Relaxed structures from a DFT study of interstitial H near the interface of HfO2 on In-terminated InP(001)

They can include metastable forms and reference structures, such as a clean host or a free molecule. Learned potentials proposed many of the starting structures, and made any amorphous part.

A periodic cell (H3Hf40In48O91P40, charge +1), relaxed in HSE06:
222
Lattice="11.8136 0 0 0 11.8136 0 -0.8021 0.7051 27.9106" pbc="T T T"
H 9.426 10.493 0.058
In 9.069 5.671 0.186
In 5.265 9.229 0.195
O 1.475 1.49 0.305
In 11.705 8.827 0.26
In 11.363 3.073 0.464
In 8.661 0.131 0.652
In 2.803 0.035 1.179
P 7.168 4.465 1.53
P 1.178 4.773 1.53
P 4.005 7.529 1.638
P 10.044 7.505 1.666
P 6.879 10.489 1.799
P 4.358 1.872 1.92
P 1.071 10.306 2.035
P 10.021 1.659 2.108
In 2.214 2.928 2.797
In 5.674 6.056 2.936
In 8.454 8.974 3.131
In 11.519 6.018 3.201
In 5.604 0.148 3.411
In 8.45 3.153 3.358
In 2.65 8.85 3.374
In 11.448 11.881 3.45
H 3.511 3.834 4.303
P 7.032 7.466 4.63
P 1.19 1.625 4.735
P 10 4.626 4.736
P 9.923 10.364 4.747
P 7.074 1.626 4.849
P 1.127 7.439 4.797
P 4.084 10.447 4.781
P 4.374 4.815 4.855
In 11.476 3.116 6.183
In 8.526 6.085 6.208
In 5.616 8.964 6.189
In 11.479 8.979 6.225
In 2.654 11.96 6.244
In 5.662 3.129 6.323
In 2.651 6.091 6.305
In 8.569 11.918 6.253
P 10.062 1.592 7.689
P 4.102 1.667 7.691
P 1.151 4.57 7.67
P 10.006 7.527 7.695
P 4.133 7.564 7.74
P 7.088 10.429 7.684
P 1.134 10.496 7.683
P 7.105 4.621 7.763
In 5.608 11.959 9.083
In 2.616 3.137 9.171
In 8.589 3.079 9.162
In 5.583 6.073 9.235
In 11.5 6.065 9.157
In 2.606 9.033 9.185
In 8.569 8.988 9.205
In 11.504 11.94 9.229
P 7.082 1.579 10.58
P 1.154 1.682 10.647
P 10.048 4.572 10.609
P 4.127 10.54 10.567
P 4.022 4.64 10.677
P 7.101 7.523 10.68
P 1.121 7.554 10.657
P 10.081 10.395 10.709
In 5.544 3.071 11.964
In 5.591 9.069 12.031
In 2.678 12.026 12.033
In -0.241 3.231 12.142
In 8.582 5.992 12.127
In 8.548 11.887 12.063
In 2.518 6.115 12.227
In -0.329 8.891 12.318
P 9.999 1.672 13.424
P 6.99 4.502 13.443
P 4.106 7.697 13.536
P 1.308 10.526 13.512
P 4.162 1.641 13.576
P 7.047 10.472 13.573
P 0.966 4.759 13.775
P 9.986 7.32 13.752
In 2.845 3.427 14.742
In 11.352 11.855 14.694
In 8.327 2.895 14.848
In 5.62 6.121 14.79
In 8.405 8.878 15.007
In 5.783 12.11 15.037
In 2.983 9.387 15.072
O 10.179 10.18 15.174
O 3.989 5.072 15.598
In 11 6.009 15.797
O 7.205 1.507 15.922
O 9.483 4.317 15.896
O 7.07 7.163 15.896
O 4.478 10.65 15.993
H 2.18 8.932 16.52
O -0.41 7.942 16.742
O 2.508 3.077 16.792
O -0.224 11.843 16.752
O 0.932 5.653 17.139
Hf 10.705 9.87 17.056
O 8.604 9.058 17.157
Hf 3.092 5.107 17.415
O 5.054 1.166 17.616
O 6.99 3.635 17.715
Hf 8.92 4.094 17.798
O 6.806 11.252 17.794
O 9.093 2.054 17.91
O 10.252 5.76 17.933
O 2.989 7.104 17.861
Hf 7.178 7.42 17.877
Hf 4.828 10.87 17.931
O -0.069 2.838 17.966
Hf 7.086 1.534 18.148
Hf 3.392 2.032 18.244
Hf 0.971 7.564 18.228
O 4.381 3.884 18.347
O 5.798 8.825 18.254
O 0.598 9.56 18.324
O 9.75 11.131 18.332
Hf 10.905 1.095 18.377
O 5.479 6.344 18.43
O 2.927 11.8 18.412
Hf 0.056 4.559 18.816
O 7.844 5.615 18.937
Hf 8.095 10.203 19.037
O 2.029 4.843 19.206
Hf 4.236 7.695 19.42
O 8.496 7.994 19.401
Hf 5.974 4.573 19.453
O 3.981 9.801 19.533
O 9.916 4.162 19.627
O 0.427 11.906 19.608
Hf 1.861 10.466 19.667
O 6.286 2.598 19.85
O -0.214 6.867 19.879
O 2.135 8.21 19.942
O 7.717 12.291 19.894
Hf 9.51 6.341 20.003
O 3.08 2.48 20.161
O 10.398 1.521 20.534
O 4.126 5.582 20.556
O 6.792 9.835 20.642
O 9.48 10.153 20.623
O 5.013 12.135 20.705
O 0.306 4.071 20.808
Hf 2.317 4.319 21.159
Hf 10.94 11.487 21.242
O 0.544 9.914 21.344
Hf 6.778 1.429 21.41
O 4.833 8.001 21.377
Hf 4.964 10.236 21.42
Hf 10.249 3.318 21.501
O 6.485 5.028 21.5
O 2.826 11.126 21.479
O 9.315 5.248 21.744
Hf 0.995 7.812 21.713
Hf 3.415 1.285 21.771
O 8.244 2.782 22.049
Hf 8.204 9.929 22.144
O 2.011 2.706 22.331
Hf 4.993 6.147 22.35
O 1.839 6.001 22.359
O 5.032 2.148 22.544
O 8.188 8.018 22.538
O 6.742 11.447 22.618
O 0.426 12.28 22.596
O 9.688 11.224 22.858
O -0.444 7.757 22.955
O 2.315 8.783 22.965
O 3.916 4.55 23.183
Hf 7.856 4.652 23.155
Hf 1.623 10.699 23.239
O -0.593 3.421 23.323
O 4.628 10.239 23.405
O 2.717 0.761 23.743
Hf 0.787 2.046 23.866
O 6.501 6.079 23.877
O 4.019 6.831 24.147
O 9.061 5.996 24.322
O 8.034 9.893 24.296
O -0.054 10.07 24.319
Hf 4.683 3.035 24.436
O 6.605 3.284 24.374
Hf 2.198 5.703 24.412
Hf 8.031 7.796 24.511
O 8.987 3.476 24.563
Hf 6.25 10.942 24.606
O 1.985 3.654 24.722
O 5.97 8.503 24.747
O 10.843 0.972 24.792
O 0.17 5.959 24.826
Hf 3.743 8.848 24.752
Hf 9.88 10.841 24.829
O 5.196 0.939 24.929
Hf -0.112 8.093 24.92
O 2.46 10.405 25.101
Hf 10.416 4.732 25.151
O 1.961 7.65 25.272
O 7.967 12.1 25.256
O 9.799 8.629 25.397
Hf 7.898 2.196 25.651
Hf 5.475 6.583 25.711
Hf 3.394 12.122 25.753
O 1.39 1.335 25.851
O 5.034 4.639 26.012
O 4.838 10.482 26.081
O -0.208 3.432 26.269
O 3.697 2.431 26.385
O 7.293 6.987 26.416
Hf -0.57 1.201 26.682
Hf 1.824 3.334 26.705
O 2.307 5.281 26.679
O 4.173 7.856 26.655
O 10.683 11.095 26.798
O 9.455 2.067 27.015
O 9.615 5.138 27.068
O 0.218 8.216 27.089
O 6.747 2.255 27.319
In 2.039 7.215 27.466
O 3.121 11.556 27.705
In 5.133 3.472 27.815

A periodic cell (H3Hf40In48O91P40, charge +1), relaxed in HSE06:
222
Lattice="11.8136 0 0 0 11.8136 0 -0.8021 0.7051 27.9106" pbc="T T T"
O 1.353 1.611 0.232
In 9.136 5.602 0.158
In 11.688 8.833 0.229
In 5.279 9.326 0.253
H 9.673 10.512 0.417
In 8.812 0.222 0.634
In 11.552 3.135 0.693
In 2.74 0.162 1.148
P 7.178 4.496 1.513
P 1.31 4.907 1.583
P 10.047 7.5 1.631
P 4.052 7.56 1.612
P 6.955 10.584 1.752
P 4.334 1.93 1.861
P 1.089 10.348 1.99
P 10.088 1.737 2.187
In 5.676 6.075 2.976
In 2.696 3.474 3.105
In 8.486 9.02 3.073
In 11.551 6.092 3.188
In 5.639 0.243 3.321
In 2.669 8.874 3.317
In 8.446 3.226 3.354
In 11.505 11.88 3.446
P 1.116 1.938 4.528
P 7.072 7.52 4.596
P 4.222 4.731 4.676
P 9.994 4.71 4.722
P 9.944 10.4 4.738
P 4.146 10.469 4.711
P 7.085 1.665 4.826
P 1.153 7.5 4.786
H 2.131 1.517 5.434
In 5.575 3.173 6.184
In 11.432 3.222 6.199
In 2.697 6.087 6.22
In 8.499 6.119 6.2
In 5.654 8.965 6.159
In 11.457 8.967 6.202
In 8.569 11.949 6.231
In 2.919 11.612 6.557
P 10.063 1.623 7.669
P 4.123 1.689 7.698
P 1.172 4.62 7.652
P 7.044 4.615 7.693
P 9.995 7.538 7.697
P 4.135 7.578 7.7
P 1.078 10.444 7.749
P 7.095 10.454 7.668
In 8.553 3.106 9.117
In 5.646 11.977 9.106
In 2.592 3.155 9.163
In 5.577 6.083 9.202
In 11.498 6.075 9.151
In 2.611 8.977 9.223
In 8.563 9.006 9.199
In 11.481 11.989 9.251
P 4.126 10.545 10.55
P 7.094 1.606 10.588
P 10.027 4.578 10.581
P 1.153 1.7 10.651
P 4.018 4.651 10.656
P 1.104 7.541 10.68
P 7.091 7.529 10.658
P 10.074 10.41 10.706
In 5.53 3.084 11.961
In 5.588 9.071 12.024
In 2.678 12.029 12.028
In -0.266 3.245 12.134
In 8.572 6.001 12.113
In 8.543 11.892 12.074
In 2.516 6.104 12.235
In -0.341 8.905 12.33
P 9.995 1.676 13.423
P 6.982 4.511 13.431
P 4.1 7.699 13.526
P 1.305 10.536 13.506
P 4.157 1.644 13.57
P 7.034 10.476 13.569
P 9.977 7.321 13.741
P 0.954 4.755 13.77
In 2.832 3.423 14.744
In 11.347 11.861 14.698
In 8.309 2.894 14.838
In 5.609 6.122 14.788
In 8.398 8.879 15.002
In 5.765 12.106 15.05
In 2.976 9.386 15.068
O 10.178 10.178 15.161
O 3.977 5.069 15.586
In 10.99 6.01 15.796
O 7.196 1.503 15.91
O 9.469 4.312 15.874
O 7.062 7.169 15.878
O 4.466 10.641 15.997
H 2.151 8.92 16.496
O -0.414 7.939 16.73
O -0.221 11.832 16.749
O 2.503 3.072 16.788
Hf 10.703 9.866 17.048
O 0.933 5.648 17.126
O 8.599 9.049 17.143
Hf 3.096 5.108 17.417
O 5.045 1.157 17.604
O 6.983 3.626 17.703
Hf 8.913 4.087 17.78
O 6.798 11.246 17.783
O 9.084 2.046 17.901
O 10.246 5.75 17.904
O 2.98 7.106 17.85
Hf 7.172 7.415 17.865
Hf 4.821 10.861 17.94
O -0.079 2.826 17.953
Hf 7.079 1.526 18.145
Hf 3.385 2.024 18.241
Hf 0.962 7.554 18.224
O 4.377 3.871 18.34
O 5.797 8.819 18.252
O 0.593 9.55 18.317
O 9.738 11.126 18.313
Hf 10.897 1.084 18.38
O 5.468 6.331 18.393
O 2.922 11.792 18.417
Hf 0.052 4.551 18.797
O 7.837 5.61 18.918
Hf 8.087 10.195 19.031
O 2.025 4.837 19.196
Hf 5.971 4.567 19.439
Hf 4.23 7.677 19.417
O 8.486 7.988 19.39
O 3.97 9.787 19.532
O 9.909 4.161 19.602
O 0.423 11.893 19.608
Hf 1.853 10.45 19.67
O 6.277 2.589 19.842
O -0.229 6.852 19.861
O 2.123 8.195 19.94
O 7.701 12.28 19.888
Hf 9.499 6.331 19.998
O 3.073 2.476 20.157
O 10.386 1.501 20.514
O 4.127 5.61 20.519
O 6.783 9.828 20.634
O 9.475 10.152 20.611
O 4.995 12.118 20.696
O 0.297 4.061 20.783
Hf 2.303 4.302 21.153
O 0.535 9.904 21.343
Hf 10.94 11.48 21.253
Hf 6.752 1.409 21.405
O 4.834 8.002 21.37
Hf 4.954 10.22 21.43
Hf 10.231 3.302 21.471
O 6.481 5.008 21.48
O 2.819 11.101 21.49
O 9.291 5.228 21.723
Hf 0.989 7.804 21.715
Hf 3.38 1.267 21.769
O 8.229 2.755 22.047
Hf 8.196 9.91 22.131
O 1.971 2.688 22.318
Hf 5 6.137 22.327
O 1.823 5.984 22.353
O 5.002 2.117 22.539
O 8.193 7.993 22.517
O 6.723 11.424 22.622
O 0.423 12.274 22.613
O 9.669 11.21 22.847
O -0.46 7.728 22.944
O 2.294 8.767 22.973
O 3.916 4.541 23.106
Hf 7.849 4.619 23.155
O -0.622 3.402 23.26
Hf 1.615 10.691 23.256
O 4.625 10.189 23.419
O 2.72 0.756 23.751
Hf 0.752 2.068 23.899
O 6.508 6.067 23.855
O 4.023 6.81 24.126
O 9.071 5.951 24.312
O 8.031 9.857 24.276
O -0.064 10.03 24.307
Hf 4.62 3.011 24.411
O 6.561 3.271 24.354
Hf 2.212 5.68 24.392
Hf 8.038 7.757 24.49
O 8.958 3.445 24.589
Hf 6.242 10.896 24.618
O 2.144 3.602 24.681
O 10.824 0.923 24.756
O 0.174 5.911 24.811
O 5.986 8.477 24.786
Hf 3.728 8.812 24.777
Hf 9.875 10.804 24.815
O 5.207 0.91 24.94
Hf -0.117 8.052 24.908
O 2.454 10.378 25.112
Hf 10.422 4.679 25.161
O 1.954 7.611 25.263
O 7.946 12.036 25.306
O 9.793 8.583 25.392
Hf 7.829 2.155 25.62
Hf 5.485 6.555 25.704
Hf 3.388 12.096 25.766
O 1.418 1.242 25.895
O -0.106 3.251 25.914
O 4.986 4.621 25.987
O 4.822 10.444 26.109
O 3.707 2.397 26.392
O 7.331 6.887 26.397
Hf -0.61 1.202 26.638
O 4.153 7.769 26.637
Hf 1.843 3.289 26.658
O 2.237 5.242 26.68
O 10.663 11.079 26.764
O 9.406 2.015 26.997
O 9.782 5.055 27.132
O 0.227 8.232 27.07
O 6.761 2.269 27.328
In 2.025 7.191 27.47
O 3.121 11.614 27.749
In 5.138 3.473 27.803

A periodic cell (H3Hf40In48O91P40, net moment 1 μB), relaxed in HSE06:
222
Lattice="11.8136 0 0 0 11.8136 0 -0.8021 0.7051 27.9106" pbc="T T T"
O 1.341 1.627 0.221
In 9.142 5.601 0.178
In 11.721 8.819 0.239
In 5.294 9.354 0.282
H 9.641 10.52 0.346
In 8.816 0.225 0.661
In 11.564 3.141 0.759
In 2.72 0.151 1.157
P 7.172 4.506 1.513
P 1.334 4.892 1.635
P 10.056 7.5 1.638
P 4.053 7.574 1.604
P 4.332 1.918 1.844
P 6.965 10.596 1.777
P 1.056 10.352 1.994
P 10.089 1.739 2.216
In 5.683 6.104 2.983
In 2.734 3.445 3.145
In 8.486 9.017 3.093
In 11.558 6.098 3.215
In 5.61 0.227 3.344
In 2.668 8.903 3.311
In 8.429 3.226 3.358
In 11.558 0.129 3.546
P 7.056 7.544 4.616
P 9.988 4.704 4.727
P 4.25 4.772 4.673
P 9.924 10.406 4.73
P 4.097 10.501 4.729
P 7.055 1.68 4.829
P 1.146 7.533 4.791
P 1.535 2.047 4.995
H 2.344 2.886 5.86
In 5.558 3.195 6.213
In 11.408 3.211 6.228
In 2.68 6.097 6.214
In 8.5 6.138 6.201
In 5.605 9.008 6.158
In 11.453 9.017 6.216
In 8.541 11.946 6.216
In 2.678 11.939 6.273
P 10.024 1.619 7.676
P 4.12 1.694 7.699
P 7.048 4.639 7.702
P 1.141 4.661 7.675
P 4.12 7.588 7.699
P 9.993 7.561 7.697
P 1.113 10.515 7.687
P 7.074 10.466 7.673
In 8.54 3.119 9.125
In 2.6 3.174 9.134
In 5.616 12 9.085
In 5.568 6.103 9.198
In 11.495 6.118 9.167
In 2.603 9.045 9.164
In 8.553 9.024 9.189
In 11.488 11.982 9.214
P 4.12 10.562 10.55
P 7.081 1.612 10.589
P 1.145 1.717 10.629
P 10.024 4.596 10.582
P 4.009 4.669 10.658
P 7.086 7.545 10.66
P 1.117 7.594 10.668
P 10.071 10.425 10.698
In 5.522 3.095 11.951
In 5.579 9.087 12.016
In 2.665 12.047 12.01
In -0.267 3.253 12.12
In 8.566 6.013 12.108
In 8.541 11.907 12.06
In 2.508 6.132 12.216
In -0.343 8.922 12.316
P 9.995 1.684 13.422
P 6.976 4.519 13.429
P 4.096 7.713 13.526
P 1.302 10.553 13.506
P 4.148 1.654 13.567
P 7.036 10.485 13.564
P 9.977 7.332 13.738
P 0.951 4.771 13.762
In 2.828 3.435 14.737
In 11.344 11.868 14.698
In 8.302 2.896 14.828
In 5.606 6.133 14.778
In 8.396 8.886 14.996
In 5.762 12.113 15.035
In 2.972 9.4 15.064
O 10.175 10.186 15.166
O 3.981 5.074 15.587
In 11.001 6.008 15.78
O 7.193 1.505 15.911
O 9.47 4.308 15.868
O 7.061 7.172 15.877
O 4.47 10.649 15.998
H 2.162 8.929 16.501
O -0.404 7.938 16.726
O 2.511 3.074 16.786
O -0.217 11.828 16.752
Hf 10.706 9.863 17.047
O 0.944 5.647 17.125
O 8.604 9.046 17.144
Hf 3.107 5.105 17.418
O 5.05 1.155 17.616
O 6.989 3.621 17.705
Hf 8.92 4.082 17.772
O 6.804 11.243 17.786
O 9.091 2.041 17.901
O 10.255 5.744 17.893
O 2.988 7.105 17.85
Hf 7.179 7.412 17.861
Hf 4.826 10.861 17.94
O -0.067 2.817 17.953
Hf 7.085 1.522 18.146
Hf 3.386 2.023 18.241
Hf 0.969 7.551 18.219
O 4.385 3.866 18.341
O 5.805 8.816 18.254
O 0.597 9.547 18.321
O 9.743 11.12 18.316
Hf 10.903 1.078 18.382
O 5.475 6.327 18.392
O 2.925 11.789 18.418
Hf 0.062 4.547 18.791
O 7.845 5.607 18.912
Hf 8.091 10.19 19.034
O 2.034 4.829 19.195
Hf 5.979 4.562 19.439
Hf 4.238 7.673 19.417
O 8.494 7.982 19.389
O 3.976 9.783 19.532
O 9.918 4.158 19.592
O 0.431 11.889 19.611
Hf 1.859 10.444 19.672
O 6.285 2.585 19.845
O -0.222 6.844 19.853
O 2.13 8.189 19.939
O 7.705 12.275 19.89
Hf 9.508 6.324 19.992
O 3.08 2.468 20.159
O 10.389 1.49 20.512
O 4.136 5.606 20.516
O 6.789 9.821 20.637
O 9.478 10.145 20.614
O 5 12.111 20.699
O 0.303 4.056 20.776
Hf 2.308 4.294 21.155
O 0.541 9.895 21.341
Hf 10.947 11.471 21.257
Hf 6.754 1.404 21.408
O 4.841 7.995 21.37
Hf 4.96 10.214 21.434
Hf 10.235 3.293 21.464
O 6.49 5 21.476
O 2.826 11.092 21.493
O 9.296 5.223 21.716
Hf 1.001 7.796 21.718
Hf 3.382 1.26 21.774
O 8.236 2.748 22.047
Hf 8.2 9.903 22.137
O 1.973 2.679 22.317
Hf 5.009 6.126 22.327
O 1.829 5.974 22.354
O 5.006 2.106 22.54
O 8.198 7.987 22.52
O 6.728 11.417 22.624
O 0.427 12.262 22.617
O -0.451 7.716 22.941
O 9.677 11.197 22.85
O 2.303 8.76 22.97
O 3.926 4.529 23.098
O -0.62 3.374 23.236
Hf 7.863 4.611 23.16
Hf 1.621 10.682 23.263
O 4.638 10.174 23.424
O 2.723 0.745 23.753
Hf 0.75 2.064 23.906
O 6.518 6.055 23.852
O 4.032 6.797 24.122
O 9.084 5.942 24.314
O 8.033 9.848 24.281
O -0.056 10.016 24.31
Hf 4.626 3.004 24.418
O 6.572 3.26 24.351
Hf 2.219 5.668 24.398
Hf 8.045 7.747 24.495
O 8.969 3.445 24.597
Hf 6.246 10.892 24.626
O 2.166 3.588 24.678
O 10.831 0.906 24.759
O 0.176 5.894 24.811
O 5.994 8.459 24.792
Hf 3.738 8.797 24.788
Hf 9.883 10.794 24.822
O 5.212 0.899 24.94
Hf -0.112 8.035 24.909
O 2.463 10.365 25.115
Hf 10.421 4.676 25.201
O 1.96 7.599 25.257
O 7.952 12.032 25.297
O 9.799 8.571 25.387
Hf 7.839 2.148 25.628
Hf 5.496 6.539 25.707
Hf 3.392 12.086 25.774
O 1.427 1.224 25.908
O -0.084 3.223 25.863
O 4.987 4.605 25.979
O 4.83 10.432 26.118
O 3.715 2.386 26.385
O 7.346 6.863 26.396
Hf -0.61 1.196 26.645
O 4.157 7.738 26.629
Hf 1.851 3.272 26.658
O 2.231 5.23 26.675
O 10.669 11.067 26.764
O 9.415 2.02 26.991
O 0.227 8.198 27.062
O 9.806 5.051 27.156
O 6.765 2.266 27.328
In 2.033 7.177 27.483
In 5.144 3.469 27.814
O 3.126 11.622 27.754

A periodic cell (H3Hf40In48O91P40, net moment 1 μB), relaxed in HSE06:
222
Lattice="11.8136 0 0 0 11.8136 0 -0.8021 0.7051 27.9106" pbc="T T T"
O 1.345 1.623 0.229
In 9.146 5.596 0.182
In 11.702 8.795 0.217
In 5.293 9.346 0.281
H 9.766 10.557 0.509
In 8.836 0.242 0.656
In 11.589 3.151 0.768
In 2.74 0.164 1.174
P 7.179 4.514 1.52
P 10.06 7.49 1.642
P 4.051 7.567 1.606
P 1.351 4.88 1.685
P 6.989 10.591 1.747
P 4.395 1.925 1.79
P 1.084 10.304 1.922
P 10.074 1.775 2.212
In 5.673 6.094 2.989
In 2.784 3.392 3.135
In 8.501 9.025 3.091
In 11.562 6.106 3.237
In 5.637 0.225 3.317
In 2.686 8.913 3.319
In 8.429 3.261 3.39
In 11.511 11.865 3.369
P 1.628 1.404 4.333
P 7.047 7.559 4.604
P 4.224 4.752 4.696
P 9.948 10.44 4.732
P 4.151 10.487 4.72
P 7.051 1.691 4.83
P 9.947 4.774 4.75
P 1.149 7.557 4.798
H 0.688 2.272 5.147
In 8.547 0.167 6.228
In 5.564 3.207 6.226
In 2.669 6.114 6.223
In 8.47 6.187 6.219
In 5.62 9.005 6.16
In 11.471 9.048 6.233
In 2.726 11.945 6.231
In 11.287 3.314 6.342
P 4.083 1.726 7.682
P 1.14 4.691 7.698
P 7.035 4.664 7.718
P 4.112 7.607 7.703
P 9.99 7.597 7.704
P 7.072 10.486 7.67
P 1.126 10.57 7.681
P 9.97 1.638 7.753
In 5.588 12.015 9.07
In 8.489 3.139 9.177
In 2.579 3.192 9.153
In 5.546 6.12 9.211
In 11.483 6.151 9.183
In 2.589 9.07 9.162
In 8.544 9.051 9.202
In 11.479 12.001 9.234
P 7.027 1.618 10.612
P 1.134 1.734 10.649
P 10.01 4.619 10.592
P 4.109 10.578 10.551
P 3.991 4.684 10.672
P 1.107 7.626 10.681
P 7.075 7.563 10.664
P 10.063 10.441 10.715
In 5.488 3.108 11.978
In 5.568 9.104 12.02
In 2.656 12.058 12.021
In -0.286 3.272 12.131
In 8.552 6.033 12.117
In 8.519 11.922 12.064
In 2.491 6.153 12.223
In 11.457 8.939 12.335
P 9.978 1.697 13.425
P 6.963 4.532 13.434
P 4.087 7.727 13.53
P 1.293 10.568 13.518
P 4.125 1.661 13.591
P 7.023 10.497 13.574
P 9.965 7.343 13.749
P 0.935 4.789 13.771
In 2.805 3.447 14.748
In 11.331 11.884 14.703
In 8.287 2.91 14.833
In 5.593 6.145 14.784
In 8.386 8.898 15.003
In 5.75 12.122 15.049
In 2.962 9.409 15.071
O 10.169 10.196 15.17
O 3.97 5.081 15.591
In 10.995 6.012 15.785
O 7.189 1.511 15.915
O 9.464 4.314 15.874
O 7.053 7.18 15.881
O 4.463 10.649 16.008
H 2.152 8.924 16.504
O -0.408 7.941 16.729
O 2.503 3.079 16.796
O -0.217 11.834 16.755
Hf 10.706 9.867 17.047
O 0.943 5.65 17.132
O 8.602 9.049 17.148
Hf 3.107 5.108 17.427
O 5.049 1.155 17.615
O 6.989 3.621 17.71
Hf 8.921 4.082 17.778
O 6.803 11.243 17.788
O 9.089 2.041 17.905
O 10.252 5.746 17.899
O 2.987 7.107 17.854
Hf 7.177 7.411 17.865
Hf 4.825 10.861 17.948
O -0.075 2.823 17.955
Hf 7.084 1.522 18.148
Hf 3.386 2.023 18.244
Hf 0.968 7.553 18.221
O 4.386 3.863 18.344
O 5.803 8.813 18.258
O 0.595 9.549 18.323
O 9.744 11.122 18.318
Hf 10.903 1.081 18.387
O 5.472 6.324 18.393
O 2.925 11.789 18.424
Hf 0.061 4.551 18.797
O 7.844 5.606 18.919
Hf 8.093 10.189 19.033
O 2.034 4.83 19.202
Hf 5.979 4.56 19.443
Hf 4.238 7.672 19.42
O 8.493 7.98 19.391
O 3.975 9.78 19.536
O 9.918 4.159 19.598
O 0.432 11.889 19.614
Hf 1.858 10.442 19.675
O 6.286 2.581 19.848
O -0.223 6.843 19.858
O 2.129 8.188 19.941
O 7.707 12.271 19.892
Hf 9.505 6.324 20
O 3.08 2.467 20.161
O 10.39 1.489 20.514
O 4.137 5.602 20.519
O 6.79 9.816 20.636
O 9.482 10.14 20.612
O 5 12.105 20.697
O 0.303 4.053 20.781
Hf 2.309 4.29 21.16
O 0.54 9.892 21.343
Hf 10.947 11.468 21.258
Hf 6.755 1.397 21.41
O 4.843 7.991 21.372
Hf 4.963 10.21 21.437
Hf 10.236 3.291 21.468
O 6.49 4.994 21.481
O 2.827 11.086 21.497
O 9.295 5.217 21.722
Hf 0.999 7.791 21.718
Hf 3.38 1.254 21.774
O 8.237 2.74 22.052
Hf 8.203 9.894 22.132
O 1.972 2.672 22.318
Hf 5.01 6.122 22.329
O 1.83 5.971 22.356
O 5.005 2.098 22.539
O 8.204 7.975 22.515
O 6.726 11.405 22.624
O 0.428 12.256 22.619
O 9.672 11.199 22.846
O -0.455 7.706 22.939
O 2.299 8.753 22.974
O 3.923 4.524 23.097
O -0.621 3.369 23.243
Hf 7.864 4.603 23.163
Hf 1.621 10.677 23.265
O 4.635 10.163 23.425
O 2.726 0.741 23.755
Hf 0.749 2.058 23.909
O 6.522 6.051 23.853
O 4.035 6.793 24.123
O 6.572 3.25 24.347
O 9.087 5.932 24.318
O 8.039 9.835 24.272
O -0.057 10.006 24.306
Hf 4.626 2.994 24.413
Hf 2.22 5.662 24.399
Hf 8.05 7.736 24.491
O 8.97 3.436 24.603
Hf 6.248 10.873 24.626
O 2.157 3.587 24.677
O 10.833 0.899 24.761
O 0.177 5.885 24.809
O 6 8.456 24.795
Hf 3.734 8.791 24.791
Hf 9.882 10.785 24.817
O 5.225 0.883 24.939
Hf -0.111 8.025 24.906
O 2.46 10.36 25.118
Hf 10.425 4.665 25.204
O 1.961 7.591 25.26
O 7.955 12.006 25.31
O 9.8 8.562 25.389
Hf 7.838 2.129 25.615
Hf 5.5 6.538 25.708
Hf 3.399 12.08 25.775
O 1.427 1.214 25.911
O -0.085 3.212 25.873
O 4.988 4.604 25.973
O 4.827 10.419 26.117
O 3.717 2.377 26.356
O 7.351 6.856 26.398
Hf -0.606 1.18 26.649
O 4.158 7.731 26.631
Hf 1.857 3.26 26.658
O 2.227 5.22 26.684
O 10.659 11.053 26.754
O 9.411 1.991 26.987
O 0.222 8.171 27.06
O 9.817 5.046 27.164
O 6.777 2.267 27.314
In 2.035 7.167 27.485
In 5.167 3.477 27.801
O 3.14 11.625 27.757
